Calculations on a surface Ga atom (bonded to 4 O, and to N of the adsorbate; 0.7 Å below the adsorbate-free surface's top heavy atom) beside reacted ZrCp(NMe2)3 (turned into C11H24N3Zr (with H from the slab, on Ga and O)) on non-crystalline InGaZnO4 carrying 6.9 OH per nm² of surface (adsorption density 0.86 nm⁻²) with HSE06 ΔSCF on r²SCAN+rVV10 geometries (remark: its lab check passed, but had no case like this; one small patch, and a learned potential made the glass; the surface is metastable, as it has a lower form; other products may be lower) yield a ΔE_B(Ga 2p3/2) relative to the substrate line of 0.46 eV.